Calculated properties

double-layer WSi2N4 with no interlayer rotation and AbBcBbA BcCaCcB stacking order, out-of-plane pressure of 8 GPa, stacking labeled bottom to top, anions in uppercase by rev-vdW-DF2 with spin-orbit coupling (remark: not checked against measurements) → mean electrostatic potential at the upper layer's atoms minus the lower's 358.3 mV
parallel bilayer of GaSe-type AlSe in AbbA BccB stacking, stacking listed bottom to top, anions in uppercase by HSE06 on r2SCAN+rVV10 geometries (remark: not checked against measurements) → mean electrostatic potential at the upper layer's atoms minus the lower's 0.9 mV